Simulation summary

At the r2SCAN+SOC level, SrSnS$_{2}$ in No. 8 (remark: The undoped crystal's own electrons and holes change the coefficient by 10 μV/K or more up to 10¹⁸ per cm³ at 900 K, and the second set's often at heavier doping and lower temperature too. Those values hang on the gap, and on giving electrons and holes the same relaxation time. r2SCAN usually makes a gap too narrow. HSE06 gives these bands a gap of 0.82 eV) shows an intrinsic S at room temperature (DOS scattering model) of 251 μV/K, an intrinsic S at T = 600 K (DOS scattering model) of 120 μV/K and an intrinsic S at T = 900 K (DOS scattering model) of 54 μV/K.
According to r2SCAN+SOC, GaAs in No. 136 (remark: The undoped crystal's own electrons and holes change the coefficient by 10 μV/K or more up to 10¹⁸ per cm³ at 900 K, and the second set's often at heavier doping and lower temperature too. Those values hang on the gap, and on giving electrons and holes the same relaxation time. r2SCAN usually makes a gap too narrow. HSE06 gives these bands a gap of 1.24 eV) has an intrinsic S at T = 600 K (DOS scattering model) of -598 μV/K and an intrinsic S at T = 900 K (DOS scattering model) of -438 μV/K.
At the r2SCAN+SOC level, Ag$_{2}$MgSnTe$_{4}$ in No. 121 (remark: The undoped crystal's own electrons and holes change the coefficient by 10 μV/K or more up to 10¹⁹ per cm³ at 600 K and up to 10¹⁹ at 900 K, and the second set's often at heavier doping and lower temperature too. Those values, of which some even have their sign reversed, hang on the gap, and on giving electrons and holes the same relaxation time. r2SCAN usually makes a gap too narrow. HSE06 gives these bands a gap of 0.64 eV) shows an intrinsic S at room temperature (DOS scattering model) of -417 μV/K, an intrinsic S at T = 600 K (DOS scattering model) of -215 μV/K and an intrinsic S at T = 900 K (DOS scattering model) of -145 μV/K.
At the HSE06+SOC level, Ag$_{2}$CdSnSe$_{2}$S$_{2}$ in No. 42 shows an intrinsic S at T = 600 K (DOS scattering model) of -759 μV/K and an intrinsic S at T = 900 K (DOS scattering model) of -499 μV/K.